Calculated properties

Calculations on diffusion of fluorine atoms along the Σ9 coincidence-site-lattice symmetric tilt boundary (114)[1$\bar{1}$0] in fcc rhodium with RPBE (remark: the same calculation in r2SCAN missed its lab check) yield an energy of substitutional F above the most favourable F configuration there of 0.00 eV, a substitutional fluorine–rhodium vacancy pair energy relative to the most stable fluorine state there of 0.25 eV and a relative energy of interstitial F, referenced to the most stable F state there of 0.46 eV.
With PBEsol, we obtain for F diffusion along the Σ5 (001) twist grain boundary in bcc Mo (remark: the same calculation in r2SCAN missed its lab check) an energy of substitutional F above the most favourable F configuration there of 0.49 eV and a relative energy of interstitial F, referenced to the most stable F state there of 0.00 eV.